Calculated properties

amorphous Si28B24N54C8H10 cell representing SiBCN with 8 at.% H, reaction Si-N + HF → Si-F + H-N of one molecule with one Si-N bond, at one 1.83 Å bond picked for a low product, with the attacked Si bonded to 3 N and 1 C, and the leaving N to 1 B and 2 Si at angles of 97° and 127° to the bond
functional: r²SCAN+rVV10
remark: not checked against measurements; the glass is a bond-switching model; this glass's gap and easiest reactions may be those of defects
pre-reactive complex energy relative to the separated reactants (free molecule and empty glass): -0.37 eV

acid dissociation [HfCl2(OH)2(H2O)2] ⇌ [HfCl2(OH)3(H2O)]⁻ + H⁺ in water
functional: LC-ωPBE-D3(BJ)/SMD//B3LYP-D4 with no outer waters and a literature proton hydration energy
remark: the same calculation in ωB97M-V/SMD missed its lab check; the method's mean absolute error on like measurements is 4.1 log units
dissociation constant (pKa, 25 °C): 4.9

gas-phase DI channel e⁻ + MnBr(CO)2 → 2e⁻ + Mn(CO)2⁺ + Br
functional: r²SCAN-D4//ωB97X-D3(BJ)
remark: not checked against measurements
thermodynamic energy threshold E_thr at 0 K: 10.47 eV

SiHCl2 on Si-terminated NbSi2(10-12)
functional: rev-vdW-DF2
remark: this method missed its lab check
formation energy relative to HCl(g), SiH4(g) and H2(g): -2.49 eV

wurtzite-type Ga0.75Sc0.25N with charge-balanced vacancy concentrations of 4.17% on the cation sublattice and 4.17% on the N sublattice, cell and ions relaxed to zero stress, single Ga34Sc12N46 SQS cell
functional: r²SCAN+rVV10
remark: not checked against measurements
longitudinal bulk acoustic wave velocity along the c axis, open circuit: 6.95 km s⁻¹

NH2-terminated α-cristobalite SiO2(101) (4.9 NH2/nm²), reaction BuSH → SBu* + H* (by S-H scission, opening one of the surface's Si-O bonds; BuSH = butanethiol), surface cell area 1.63 nm², p = 10 Pa
functional: transition-state theory on ωB97M-V//r²SCAN+rVV10
remark: r2SCAN+rVV10 missed its lab check on sticking probabilities; the slab has a lower form; the surface is metastable, as it has a lower form; with estimated vibrations
log10 of the forward rate constant from the adsorbed state (s⁻¹) at 250 °C: -8.9

wurtzite BeO (P63mc), vacancy on O's site, charge +2, no free-carrier scattering, 1e20 defects/cm³, averaged over directions
functional: r²SCAN + T-matrix and Boltzmann transport
remark: this method missed its lab check on dopants that give free carriers; the defect's scattering is probably a little low; a lower structure may have been missed; this charge state may not be the stable one
200 K lattice thermal conductivity: 236 W/mK
400 K lattice thermal conductivity: 125 W/mK
600 K lattice thermal conductivity: 89.1 W/mK

Ti5Si3 (P63/mcm), neutral V_Ti defect, energetically preferred site on the Ti sublattice, atom removed to a reservoir of elemental titanium
functional: r²SCAN
remark: not checked against measurements
ΔEf: 2.88 eV

CF2 on Si(110) terminated by one H atom per surface Si atom, coverage 0.80 per nm², reacted: CHF2 (with H from the surface, on Si)
functional: ωB97M-V//r²SCAN+rVV10
remark: not checked against measurements; other products may be lower
ΔE_ads, reactive, from the gas phase (exothermic < 0): -2.47 eV

α-GaN, F_N-H_i associate, charge +1, atom: Ga with 3 N at 1.89 to 1.91 Å and 1 F at 1.93 Å, 1.9 Å from the defect
functional: r²SCAN
ground-state q_Bader(Ga): 1.66 e
shift in the QTAIM atomic charge of Ga from its value in the defect-free crystal: 0.05 e

periclase (MgO), Co_Mg defect, q = +1, defect density 1×10²⁰ cm⁻³, without phonon-carrier scattering
functional: PBEsol (partly with r²SCAN force constants) + T-matrix and Boltzmann transport
remark: the same calculation in r2SCAN missed its lab check on dopants that give free carriers; the defect's scattering is probably a little low
200 K lattice thermal conductivity: 70.6 W/mK
400 K lattice thermal conductivity: 34.6 W/mK
600 K lattice thermal conductivity: 22.3 W/mK

ZB InAs, Si_As defect, q = -1, defect density 1×10²⁰ cm⁻³, without phonon-carrier scattering
functional: HSE06 (partly with r²SCAN force constants) + T-matrix and Boltzmann transport
remark: the same calculation in r2SCAN missed its lab check on dopants that give free carriers; the defect's scattering is probably a little low
reduction in lattice thermal conductivity at 300 K: 14 %
Δ(1/κ) at 300 K: 5.8 m K/kW

reaction CuH* + H* → Cu* + H2* on Al-terminated θ-CuAl2(001)
functional: harmonic transition-state theory on optB88-vdW//rev-vdW-DF2
remark: the same calculation in rev-vdW-DF2 missed its lab check on barriers; the surface itself rearranges; the saddle is only one stage's, and another may be higher; DFT didn't follow the whole path
log10 of the backward rate constant in site⁻¹ s⁻¹ at 300 °C and unit coverages: 7.1

TiSi (Pnma), Si_Ti defect
functional: PBEsol + dilute-defect thermodynamics
remark: not checked against measurements
E_f^eff (300 °C, stoichiometric): 3.36 eV
apparent defect formation energy at 300 °C, 0.2 at.% excess Si: 0.00 eV
apparent defect formation energy at 300 °C, 0.2 at.% excess Ti: 6.70 eV

In-Ga-Zn oxide (amorphous, 1:3:6 metal atomic ratio), Ga atom (bonded to 5 O at 1.83 to 2.05 Å), quenched sample no. 4, free of defects
functional: HSE06 on r²SCAN geometries
remark: such values missed their lab check; a learned potential made the glass; the sign means little, as η is near 1
⁷¹Ga quadrupole coupling constant (C_Q): 17.1 MHz

gaseous IrF3Cl⁺, singlet, cation of: chlorotrifluoroiridium
functional: r²SCAN-D4//ωB97X-D3(BJ)
remark: a ground state's spin is unsure
singlet-to-triplet electronic energy change: -0.15 eV
electronic energy difference E(quintet) − E(singlet): -0.14 eV

Ir(CH2CHCH2)(CO)2(ads) → Ir(CH2CHCH2)(CO)(ads) + CO(ads) on mixed-terminated (Al/Ir) IrAl(110)
functional: r²SCAN+rVV10//rev-vdW-DF2
remark: this method puts whole depositions too far uphill
energy change of the surface reaction, each species adsorbed on its own: -0.53 eV

individual ruthenium atom adsorbed on the (110) surface of tungsten under an equibiaxial compressive strain of 1.5%
functional: r²SCAN+rVV10
nearest W neighbor distance in the transition-state geometry of the most favorable hop: 2.35 angstrom
zTS − z_top(clean) for the lowest-barrier hop: 1.87 angstrom
Bader charge at the transition state for the most favourable hop: -0.53 e
magnitude of the adatom's Hirshfeld spin moment at the transition state of the lowest-barrier hop: 0.00 Bohr magnetons

amorphous In-Ga-Zn oxide (In:Ga:Zn = 1:2:1), O atom (bonded to 1 In, 1 Ga and 1 Zn; 3.66 Å from the defect) at interstitial H (charge +1; as a hydroxyl; nearest metals Zn at 2.4 Å, Ga at 2.4 Å, In at 2.4 Å, Ga at 2.8 Å and In at 2.8 Å)
functional: HSE06 on r²SCAN geometries
remark: such values missed their lab check; a learned potential made the glass
NQCC C_Q for ¹⁷O: 4.09 MHz

clean (0001) surface of ruthenium, reaction Hf(NO3)4 → HfN4O12* (with its ring open) at a full inhibitor layer of acetic acid (bound by AcOH → C2H3O2* + ½ H2; 7.6 per nm²), less one molecule per cell,, surface cell area 1.57 nm², p = 10 Pa
functional: transition-state theory on optB88-vdW//r²SCAN+rVV10
remark: not checked against measurements; from a constrained structure, not a true saddle; the adsorbed precursor is ionized, so this holds only at about one per cell; the top may be a constrained point on the way into the layer; with estimated vibrations
log10 of the net rate per site in s⁻¹ at 150 °C, ignoring competing reactions: 2.5
log10 of the net rate per site in s⁻¹ at 250 °C, ignoring competing reactions: 1.7
log10 of the net rate per site in s⁻¹ at 350 °C, ignoring competing reactions: 1.2

the aqueous cleavage of the Si-N bond of SiH(OH)2-NHSiH3 (a cluster model of silicon nitride) by OH⁻, 3 further explicit waters, etchant at 1 mol/L, associative path
functional: PBE0-D3(BJ)/SMD//B3LYP-D4
remark: this method missed its lab check; in ωB97M-V/SMD it lies below a neighboring minimum, so is no barrier from that side
free energy of the third transition state (Si-N bond breaking) with respect to the isolated reactants at 25 °C: 35.2 kJ/mol

amorphous InGaZnO4 with a low mass density of 5.24 g cm⁻³, Zn atom (bonded to 3 O; to 4 O without the defect; 2.72 Å from the defect) at interstitial H (charge -1; as H on metal; nearest metals Zn at 1.8 Å, In at 1.9 Å, Zn at 2.7 Å, Ga at 2.7 Å and In at 2.8 Å)
functional: HSE06 on r²SCAN geometries
remark: such values missed their lab check; a learned potential made the glass; usually not the lowest form at this charge; includes a lasting rearrangement of the glass
C_Q(⁶⁷Zn): 52.6 MHz

zircon-type HfSiO4, B_i defect, in the lowest-energy configuration along its migration path
functional: r²SCAN
remark: a rival form or path lies close; not checked against measurements
relaxation volume of the defect with charge -1, electron chemical potential at the VBM: 12.9 Å^3
relaxation volume at charge -1, Fermi level at the bottom of the conduction band: 8.9 Å^3

BPSG with an atomic ratio B:P:Si = 3:2:14 (modeled as Si28B6P4O75), reaction P-O + H2 → P-H + H-O of one molecule with one P-O bond, at a single typical bond 1.56 Å long, where the attacked phosphorus has 4 P–O bonds and the leaving oxygen has 1 O–P and 1 O–Si bonds 143° apart
functional: PBE0-D3(BJ) on r²SCAN+rVV10 geometries
remark: the glass is a bond-switching model; the highest of 2 saddles; the H passes by way of another atom; a higher saddle may lie on the way
calculated zone-centre energy gap of the cell at the reaction's saddle point: 5.90 eV

rs-Al0.67Sc0.33N with 12.5% Hf and 4.17% charge-compensating vacancies on the cation sites, cell and ions relaxed to zero stress, single Al24Sc16Hf6N48 SQS cell
functional: r²SCAN+rVV10
effective coordination number (ECN) of N: 5.5
average bond distance of N to its bonded neighbors: 2.122 angstrom

SiH2OCH3(ads) → CH3O(ads) + SiH2(ads) on TaSi2(10-12) with Si termination
functional: rev-vdW-DF2
remark: not checked against measurements; the surface itself rearranges
energy change of the surface reaction, each species adsorbed on its own: -0.18 eV

isolated system of one neutral sodium atom and one neutral ruthenium atom, most stable electronic state found within the spin-unrestricted approach
functional: scalar-relativistic r²SCAN
net number of unpaired spins at a separation of 0.25 Å: 1
net number of unpaired spins at a separation of 0.3 Å: 1
net number of unpaired spins at a separation of 0.35 Å: 1
net number of unpaired spins at a separation of 0.4 Å: 1
net number of unpaired spins at a separation of 0.45 Å: 1
net number of unpaired spins at a separation of 0.5 Å: 1

Mo_Ti in a-Ti35Al15N50, averaged over sites
functional: PBEsol on r²SCAN geometries
remark: not checked against measurements; a learned potential made the glass; the electronic state varies in some hops; some hops differ from the host atom's; sites were chosen for an easy hop of the host's atom
activation energy of the vacancy hop relative to that of Ti itself (difference in barriers minus vacancy binding): 0.32 eV

fragmentation of an isolated IrF(CO)3 molecule into IrF(CO)2⁻ and CO upon electron attachment
functional: r²SCAN-D4//ωB97X-D3(BJ)
remark: not checked against measurements
thermodynamic energy threshold E_thr at 0 K: -0.45 eV

HfCp(NMe2)3 adsorbed on bare θ-TaN(0001), ending in Ta, associative (non-dissociative) adsorption at 1.12 nm⁻²
functional: vdW-DF2
remark: the surface is metastable, as it has a lower form
closest bonding distance of adsorbate N to surface Ta: 2.41 angstrom

formation of MoO2I and HI from MoO2I2 and a free H atom via gas-phase abstraction
functional: r²SCAN-D4//ωB97X-D3(BJ)
remark: the same calculation in ωB97M-V missed its lab check on activation energies; the saddle lies below the separated products; part of the path wasn't followed, so the barrier may be higher; a far lower saddle may exist
transition-state enthalpy at 298 K (relative to the separated reactants, doublet path): -62.6 kJ/mol

In-Ga-Zn oxide (amorphous, 1:1:4 metal atomic ratio), O atom (bonded to 1 In, 1 Ga and 2 Zn at 1.90 to 2.26 Å), quenched sample no. 2, free of defects
functional: r²SCAN
remark: such values missed their lab check; a learned potential made the glass
NQCC C_Q for ¹⁷O: -3.37 MHz
EFG asymmetry parameter η: 0.57